r²SCAN+rVV10 predicts that the reaction O-H* + Ru(EtCp)2 → O-Ru(EtCp)* + EtCpH (Ru(EtCp)2 = bis(ethylcyclopentadienyl)ruthenium) at a full inhibitor layer of benzotriazole (bound by benzotriazole + OH* → C6H4N3* + H2O; 2.1 per nm²) on OH-terminated amorphous SiO2 (4.1 OH nm⁻²) (1.45 nm² cell) (remark: not checked against measurements; one patch of a glass that a learned potential made; the slab has a lower form) has a final-state energy with products adsorbed, relative to reactants at infinite separation of 0.63 eV.
HSE06 on r²SCAN geometries gives an O atom (bonded to 4 Zn; 2.74 Å from the defect) at interstitial H (charge +1; as a hydroxyl; nearest metals Zn at 2.4 Å, Zn at 2.4 Å, Zn at 2.6 Å, Zn at 2.8 Å and Zn at 2.8 Å) in non-crystalline Ga-Zn oxide of metal composition Ga:Zn = 1:5 (remark: such values missed their lab check; a learned potential made the glass; includes a lasting rearrangement of the glass) a ¹⁷O quadrupolar coupling constant C_Q of 2.52 MHz.
r²SCAN+rVV10 gives a surface Ti atom (bonded to 5 N, and to C of the adsorbate; 0.1 Å below the adsorbate-free surface's top heavy atom) beside intact adsorbed GaMe3 on clean TiN(100) surface (coverage 0.86 per nm²) a shortest Ti–N bond of 2.05 Å, a maximum Ti–N bond length of 2.18 Å and a length of the Ti-C bond to the adsorbed species of 2.67 Å.
r2SCAN meta-GGA predicts that an In atom (bonded to 6 O at 2.06 to 2.43 Å) in amorphous oxide with a metal composition of In:Ga:Zn = 1:3:2 (defect-free, quenched sample 4) (remark: such values missed their lab check, which had only other elements; a learned potential made the glass) has a ¹¹⁵In C_Q of -271 MHz and an EFG asymmetry parameter η of 0.48.